Simulation summary

FeO2 (iron dioxide) (P4_2/mnm) by r²SCAN => shear modulus 70 GPa, E 181 GPa